We ran optPBE-vdW on trigonal Sn4HfS4Se6 (No. 156) and found that its photon energy at which the absorption coefficient reaches 10 μm⁻¹ is 1.733 eV, its reflectance R at λ = 589 nm is 36.10 %, its 589 nm refractive index is 3.779, its extinction coefficient k at 589 nm is 0.904, its 193 nm refractive index is 1.407 and its extinction coefficient k at 193 nm is 2.387.

When O3-NaScO2 (R-3m) (+6.75% shear strain between [0001] and [1-100]) is calculated with DFT-PBEsol, the photon energy at which the absorption coefficient reaches 10 μm⁻¹ is 4.707 eV, the reflectance R at λ = 589 nm is 12.36 %, the 589 nm refractive index is 2.085, the extinction coefficient k at 589 nm is 0.000, the 193 nm refractive index is 2.335 and the extinction coefficient k at 193 nm is 0.905.

We ran MN12-L on tetragonal strontium metatantalate (No. 123) and found that its photon energy at which the absorption coefficient reaches 10 μm⁻¹ is 4.217 eV, its reflectance R at λ = 589 nm is 13.77 %, its 589 nm refractive index is 2.180, its extinction coefficient k at 589 nm is 0.000, its 193 nm refractive index is 2.340 and its extinction coefficient k at 193 nm is 1.288.

We ran mBJ on ZrSeTe (I212121) (+1% uniaxial strain along [010]) and found that its photon energy at which the absorption coefficient reaches 10 μm⁻¹ is 2.012 eV, its reflectance R at λ = 589 nm is 30.20 %, its 589 nm refractive index is 3.347, its extinction coefficient k at 589 nm is 0.532, its 193 nm refractive index is 1.268 and its extinction coefficient k at 193 nm is 1.193.

We ran HSEsol on cubic ZnPb3S4 (No. 215) (in the unit cell of Pb3ZnSe4) and found that its photon energy at which the absorption coefficient reaches 10 μm⁻¹ is 2.392 eV, its reflectance R at λ = 589 nm is 26.11 %, its 589 nm refractive index is 3.087, its extinction coefficient k at 589 nm is 0.076, its 193 nm refractive index is 1.040 and its extinction coefficient k at 193 nm is 1.238.

We ran revTPSS on rhombohedral Ba2KO6I (No. 148) and found that its photon energy at which the absorption coefficient reaches 10 μm⁻¹ is 5.075 eV, its reflectance R at λ = 589 nm is 10.39 %, its 589 nm refractive index is 1.952, its extinction coefficient k at 589 nm is 0.000, its 193 nm refractive index is 2.382 and its extinction coefficient k at 193 nm is 0.420.

When monoclinic AlLaSe2 (No. 8) (1.5 GPa) is calculated with DFT-HSE06, the photon energy at which the absorption coefficient reaches 10 μm⁻¹ is 1.720 eV, the reflectance R at λ = 589 nm is 35.81 %, the 589 nm refractive index is 3.804, the extinction coefficient k at 589 nm is 0.791, the 193 nm refractive index is 2.441 and the extinction coefficient k at 193 nm is 2.211.

When hexagonal lanthanum fluoride (No. 194) (-2% axial strain in the [0001] direction) is calculated with DFT-HSE06, the photon energy at which the absorption coefficient reaches 10 μm⁻¹ is 10.11 eV, the reflectance R at λ = 589 nm is 5.589 %, the 589 nm refractive index is 1.619, the extinction coefficient k at 589 nm is 0.000, the 193 nm refractive index is 1.716 and the extinction coefficient k at 193 nm is 0.000. Measurements on unstrained LaF3 (P-3c1) find a refractive index of 1.6 (approximate).